Calculations on As2S6Ti (Fdd2) (at the lattice parameters of TiP2S6) with DFT (r2SCAN) yield a theoretical E_gap of 1.44 eV.

With PBE+D3(BJ), we obtain for PtReS2Se2 (P3m1) a theoretical E_gap of 0.00 eV.